Simulation summary

zinc-blende ZnS (space group F-43m), N on S's site, net spin 1 μB at charge 0 and 0 μB at charge -1 by HISS (remark: one vibration describes it poorly; such barriers missed their lab check, and real ones can be far lower) → electron capture barrier Eb (classical, CCD, initial charge state q = 0) 0.60 eV
monoclinic hafnia, complex of an oxygen self-interstitial and tin at the hafnium position, charge -1, spin 1/2, about C1 symmetry, nucleus: Hf with 7 O at 2.04 to 2.25 Å, 3.19 Å from the atom with the most spin by r²SCAN on HSE06 geometries (remark: this charge is never the stable one; the isotropic part lacks core polarization) → A_iso(¹⁷⁷Hf) -11.0 MHz, ¹⁷⁷Hf dipolar HFC A_dip (A∥ = A_iso + 2A_dip) -0.38 MHz
adsorbed Ag monomer on compressively strained Mo(110) (3%, biaxial) by PBEsol (remark: the same calculation in r2SCAN+rVV10 missed its lab check on metal adatoms) → energy change on adsorbing an isolated atom on the surface (negative if bound) -3.049 eV
amorphous Ga-Zn-O with Ga:Zn = 2:1, Ga atom (bonded to 4 O at 1.85 to 1.91 Å), quenched sample no. 6, free of defects by LAK on r²SCAN geometries (remark: such values missed their lab check; a learned potential made the glass) → ⁷¹Ga quadrupolar coupling constant C_Q 20.8 MHz
α-aluminum oxide (space group No. 167), silver at the aluminum position, charge 0, spin 1, about C3 symmetry, nucleus: Ag with 6 O at 2.04 to 2.13 Å, part of the defect and with the most spin by r²SCAN on HSE06 geometries (remark: transition-metal guests' couplings missed their lab check; the orbital term is left out, and may be large) → axial component b of the ¹⁰⁷Ag hyperfine tensor (A∥ = A_iso + 2b) 1.43 MHz
α-quartz SiO2 (space group P3221), B on Si's site next to S on O's site, in its lowest form at each charge by HSE06 (remark: not checked against measurements) → variation in defect formation energy with Fermi level at the top of the valence band, charge state -1, isotropic volume change of -1.5% 17 meV, variation in defect formation energy with Fermi level at the top of the valence band, charge state -1, isotropic volume change of +1.5% -17 meV, ΔE_form (-2% biaxial strain, (001) plane, q = -1, EF at VBM) 67 meV, ΔE_form (+2% biaxial strain, (001) plane, q = -1, EF at VBM) -72 meV, E_form(ε = -1%) − E_form(ε = 0), uniaxial σ ∥ [100], q = -1, EF = EV, lowest-energy orientation -8 meV, E_form(ε = +1%) − E_form(ε = 0), uniaxial σ ∥ [100], q = -1, EF = EV, lowest-energy orientation -47 meV
bare Ta(110) surface, surface Ta atom (bonded to 10 Ta, and to F and 3 C of the adsorbate; 0.1 Å above the adsorbate-free surface's top heavy atom) beside reacted hexafluorobutadiene (split into 4 × F (on Ta) and C4F2 (on Ta)), adsorbed at a surface density of 0.81 × 10¹⁴ per cm² by PBEsol ΔSCF on r²SCAN+rVV10 geometries (remark: its lab check passed, but had no case like this; other products may be lower) → Ta 4f7/2 binding energy (referenced to the Fermi level, calibrated to one measured line) 22.49 eV, binding energy offset of the tantalum 4f7/2 photoemission peak from the substrate's own peak 0.92 eV
bare GaAs(110) surface, N atom (bonded to 2 C and Hf; one of 2 alike) of intact adsorbed HfCp(NMe2)3, adsorbed at a surface density of 0.74 × 10¹⁴ per cm² by r²SCAN ΔSCF on r²SCAN+rVV10 geometries (remark: not checked against measurements) → N 1s core-level shift (CLS) vs. N bonded to 2 C and Hf in gas-phase CpHf(NMe2)3, averaged over 3 such atoms 0.27 eV, initial-state component of the N 1s core-level shift (CLS) with respect to N bonded to 2 C and Hf in the free HfCp(NMe2)3 molecule, averaged over the 3 such atoms 1.44 eV, ΔBE_FS(N 1s) vs. N bonded to 2 C and Hf in gas-phase CpHf(NMe2)3, averaged over 3 such atoms -1.17 eV
CO2 adsorbed on Al-terminated RuAl(100) precovered with 11.2 CO per nm², 1.07 nm² cell by optB88-vdW//rev-vdW-DF2 (remark: the same calculation in rev-vdW-DF2 missed its lab check on clean surfaces; an adsorbed state may be short-lived; it binds differently on the clean surface) → change in E_ads with respect to the pristine surface (positive = less strongly bound) 1.51 eV
In-Ga-Zn oxide (amorphous, 2:1:3 metal atomic ratio), interstitial H (charge 0; as H on metal; nearest metals Zn at 1.6 Å, Zn at 1.7 Å, Zn at 1.9 Å, Zn at 3.2 Å and Zn at 3.2 Å) by HSE06 (remark: not checked against measurements; a learned potential made the glass; the structure isn't a minimum in HSE06) → energy relative to the average of the two neighboring charge states, positive if this configuration is never stable, with only the hydride counted at -1 2.48 eV
free-standing (100) slab of antipolar orthorhombic (Pbca) ZrO2 with 7 cation layers, hkl relative to a 10.1 Å × 5.3 Å × 5.1 Å cell, unpassivated by r²SCAN+rVV10 (remark: not checked against measurements) → surface stress fxx (x along the 5.08 Å cell edge, tensile > 0) 0.37 N/m, surface stress component perpendicular to the 5.08 Å axis (positive in tension) 2.89 N/m, absolute shear surface stress along the 5.08 Å lattice vector 3.61 N/m
cleavage of the Si-P bond of SiF3-PH2 by water in aqueous solution, with phosphorus-doped silicon represented by this cluster, +3 explicit H2O, pure H2O, associative by LC-ωPBE-D3(BJ)/SMD//B3LYP-D4 (remark: this method missed its lab check) → free energy of intermediate 1 (adduct) at 25 °C with respect to the separated reactants 9.8 kJ mol⁻¹, Gibbs energy ΔG of the 2nd intermediate (addition complex) relative to the infinitely separated reactants at 25 °C 8.9 kJ mol⁻¹, G(TS3, 2 H transfers) − ΣG(isolated reactants) at 25 °C 31.7 kJ mol⁻¹, Gibbs energy of the third reaction intermediate (adduct) minus the summed Gibbs energies of the individual reactants at 25 °C -6.1 kJ mol⁻¹, G_rel of the 4th intermediate (adduct, 25 °C, separated reactants as reference) -36.0 kJ mol⁻¹, relative free energy of transition state 5 from the separated reactants, Si–P dissociation and H transfer, 25 °C -24.8 kJ mol⁻¹